{"formula": "In2Al2NSb3", "sg": "#156", "xc": "HSE06", "density of states within about 0.2 eV of the Fermi level [states/eV per atom]": 0.105}
{"formula": "BaVN3", "sg": "#63", "case": "at a pressure of 16 GPa", "xc": "GGA-PBEsol", "volume [Å³ per atom]": 13.3}